Compound & Case & Functional & Remark & Core-level C 1s binding-energy shift (relative to C bonded to 3 H and N in gaseous Ta(NMe2)5) [eV] & Initial-state part of the C 1s shift (relative to C bonded to 3 H and N in gaseous Ta(NMe2)5) [eV] & Final-state (screening) part of the C 1s shift (relative to C bonded to 3 H and N in gaseous Ta(NMe2)5) [eV] \\
\hline
amorphous SiO$_{2}$ surface at a coverage of 4.1 OH per nm² & C atom (in C10H31N5Ta; bonded to 3 H and N; one of 10 alike) of reacted Ta(NMe2)5 (turned into C10H31N5Ta (with H from the slab, on O)), 0.69 nm⁻² coverage & r²SCAN ΔSCF on r²SCAN+rVV10 geometries & not checked against measurements; one small patch, and a learned potential made the glass; the surface is metastable, as it has a lower form; other products may be lower & 0.01 & 0.53 & -0.52 \\